## bare Cu(111), O atom (bonded to C and Al, and to Cu of the surface) of intact adsorbed AlMe2(OiPr), coverage 0.67 per nm²
RPBE ΔSCF on r²SCAN+rVV10 geometries results
remark: not checked against measurements
core-level O 1s binding-energy shift (relative to O bonded to C and Al in gaseous AlMe2(OiPr), after adding the adsorbate-free surface's work function): -1.23 eV

## a-InGaZnO (In:Ga:Zn = 1:3:2), O atom (of those within 4 Å) whose 1s level changes most at an O vacancy holding one H (charge +1)
LAK ΔSCF on r²SCAN geometries results
remark: not checked against measurements; a learned potential made the glass; without the cell's charged background, about 0.2 eV higher per unit of positive charge; some sites include a lasting rearrangement of the glass
mean O 1s core-level binding-energy shift over 24 sites (relative to the O mean in the defect-free film): 0.33 eV
O 1s BE shift vs. the defect-free film's O mean (lowest of 24 sites): -0.87 eV
ΔBE(O 1s) relative to the O mean in the defect-free film (max of 24 sites): 1.15 eV
average O 1s binding energy of the 6 sites bonded to 2 Ga and 1 Zn minus the average for O in the defect-free film: 0.13 eV
average O 1s binding energy of the 3 sites bonded to 1 In and 2 Ga minus the average for O in the defect-free film: 0.48 eV

## SiO₂(101) (α-cristobalite, single SiOH: 4.9 nm⁻²), O atom (in C4H10InO3; bonded to O and C) of the adsorbed product of the step O-InEt2* + O3 → O-InEt(OOOEt)* (earlier: InEt3 binds at O-H and loses Et as C2H6), at a coverage of 0.61/nm²
HSE06 ΔSCF on r²SCAN+rVV10 geometries results
remark: not checked against measurements; the product may have lower forms
O 1s core-level shift (CLS) from O bonded to O in the free O₃ molecule: -2.30 eV

## amorphous HfO2 on amorphous Al2O3, O atom (bonded to 3 Al at 1.77 to 1.84 Å; 3.4 Å from the defect's centre; 4.7 Å into the amorphous Al2O3 from the other interface) at an O vacancy (charge +2; 5.1 Å into the amorphous Al2O3 from the interface) in a stack
HSE06 ΔSCF results
remark: atoms' shifts narrowly missed their lab check; one small model of the interface; includes a wider rearrangement of the stack
O 1s CLS vs. the same atom with the defect absent: 1.76 eV

## cubic Y2O3 (Ia-3), F on O's site next to Si on Y's site, charge 0, on the Y site with 6 O at 2.25 to 2.33 Å, atom: O with 1 Si at 1.71 Å and 3 Y at 2.42 to 2.52 Å, 1.7 Å from the defect
r²SCAN ΔSCF results
remark: such values missed their lab check
O 1s core-level shift (CLS) referenced to the ideal bulk crystal: 0.88 eV
initial-state O 1s binding-energy shift with respect to the pristine crystal: 0.79 eV
final-state term of the O 1s CLS (referenced to the defect-free bulk): 0.09 eV

## amorphous SiO2 on amorphous InGaZnO4, O atom (bonded to 2 Zn at 1.93 to 2.03 Å, 1 Ga at 1.95 Å and 1 In at 2.04 Å; 2.6 Å from the defect's centre; 3.4 Å into the amorphous InGaZnO4 from the interface) at an O vacancy with added Cl (charge +1; 3.3 Å into the amorphous InGaZnO4 from the interface) in a stack
r²SCAN ΔSCF on HSE06 geometries results
remark: atoms' shifts narrowly missed their lab check; one small model of the interface; includes a wider rearrangement of the stack
O 1s CLS vs. the same atom with the defect absent: 0.58 eV

## hydroxyl-terminated hexagonal La₂O₃(0001) with a surface OH density of 10.0 nm⁻², O atom (in C2H3O2; bonded to C, and to La of the surface; accepting an H bond from O) of the adsorbed product of the step OH* + AcOH → OAc* + H2O, at a coverage of 0.83/nm²
HSE06 ΔSCF on r²SCAN+rVV10 geometries results
remark: not checked against measurements; one of several forms of this termination; the surface is metastable, as it has a lower form; the product may have lower forms; a little less sure, as it converged slowly
O 1s core-level shift (CLS) from the line of O bound to C in gas-phase AcOH: -2.50 eV

## reduced-density amorphous InGaZnO₄ (ρ = 5.53 g cm⁻³), O atom (neighbours Ga at 1.93 Å (which has 4 O), Zn at 2.01 Å (4 O), Zn at 2.08 Å (4 O), In at 2.18 Å (5 O); 2.56 Å from the defect) at an O vacancy holding two H (charge 0; as two H on metals; the missing O was bonded to 3 In and 1 Ga; nearest metals Ga at 1.9 Å, In at 2.3 Å, In at 2.4 Å, In at 2.8 Å and Zn at 3.3 Å)
r²SCAN ΔSCF results
remark: not checked against measurements; a learned potential made the glass; includes a lasting rearrangement of the glass
O 1s binding energy relative to the average for oxygen in the defect-free film: -0.33 eV

## (001)-oriented monoclinic HfO₂ on amorphous SiO₂, O atom (bonded to 3 Hf at 2.01 to 2.09 Å; 2.4 Å from the defect's centre; 3.3 Å into the monoclinic HfO2 from the interface) at an O vacancy (charge 0; 2.5 Å into the monoclinic HfO2 from the interface) in a stack
HSE06 ΔSCF results
remark: atoms' shifts narrowly missed their lab check; one small model of the interface
O 1s core-level shift (CLS) referenced to the mean binding energy within the m-HfO₂ in the absence of the defect: -0.24 eV

## amorphous gallium zinc oxide with an atomic Ga:Zn ratio of 1:2, O atom (neighbours Ga at 1.83 Å (which has 4 O), Ga at 1.89 Å (4 O), Zn at 1.93 Å (4 O)), defect-free quenched configuration #3
r²SCAN ΔSCF results
remark: not checked against measurements; a learned potential made the glass
O 1s binding energy relative to the average for oxygen in the defect-free film: -0.09 eV

## hydroxylated anatase TiO2(001), with 4.7 terminal OH per nm², O atom (in Cl2HOTi; bonded to H and Ti, and to Ti of the surface) of the adsorbed product of the step O-TiCl3* + H2O → O-TiCl2(OH)* + HCl (earlier: TiCl4 binds at O-H and loses Cl as HCl), coverage 0.78 per nm²
r²SCAN ΔSCF on r²SCAN+rVV10 geometries results
remark: not checked against measurements; the real surface's full reconstruction is left out; the product may have lower forms
shift in O 1s core ionisation energy relative to oxygen attached to 2 H in H₂O gas: -2.54 eV
O 1s initial-state shift vs. O bound to 2 H in H₂O(g): 1.07 eV

## Al₂O₃ on InGa₃Zn₂O₈ (both amorphous), O atom (bonded to 1 H at 0.98 Å, 1 Ga at 1.85 Å and 1 Zn at 2.00 Å; bonded to the added H; 1.6 Å into the amorphous InGa3Zn2O8 from the interface) at a Ga vacancy with added H (charge 0; 1.5 Å into the amorphous InGa3Zn2O8 from the interface) in a stack
PBEsol ΔSCF on HSE06 geometries results
remark: atoms' shifts narrowly missed their lab check; one small model of the interface; includes a wider rearrangement of the stack; atoms move off their sites
EB − ⟨EB⟩ for O 1s (average taken inside the amorphous InGa₃Zn₂O₈ without the defect): 1.65 eV
initial-state part of ΔEB(O 1s) w.r.t. the mean EB of interior sites in amorphous InGa₃Zn₂O₈ with the defect absent: 0.87 eV
core-hole relaxation contribution to the O 1s chemical shift vs. the defect-free a-InGa₃Zn₂O₈ interior average: 0.78 eV